Calculated properties

| formula | space group | theory | remark | result | lab value |
|---|---|---|---|---|---|
| Fe2CrO4 | Imma | r2SCAN+U | - | largest atomic magnetic moment 3.99 Bohr magnetons; volume magnetization μ0M 0.15 T; energy of the lowest non-ferromagnetic order relative to the ferromagnetic state -78 meV per magnetic atom | Fe2CrO4 (spinel, Fd-3m): saturation moment per atom = 0.292 μB (10 K) |
| CrVTe2I | Pnma | r2SCAN+rVV10 | - | largest atomic magnetic moment 3.27 Bohr magnetons; volume magnetization μ0M 0.53 T; energy of the lowest non-ferromagnetic order relative to the ferromagnetic state 10.7 meV per magnetic atom | - |
| SrLaMnWO6 | I-4 | r2SCAN+U | - | largest atomic magnetic moment 4.13 Bohr magnetons; volume magnetization μ0M 0.00 T; energy of the lowest non-ferromagnetic order relative to the ferromagnetic state -34 meV per magnetic atom | - |
| Li2UZrSe4 | R-3m | DFT-r2SCAN | the magnetic order is undecided | largest atomic magnetic moment 2.53 Bohr magnetons; volume magnetization μ0M 0.20 T; absolute spin polarisation at the Fermi level 33 %; energy of the lowest non-ferromagnetic order relative to the ferromagnetic state 0.0 meV per magnetic atom | - |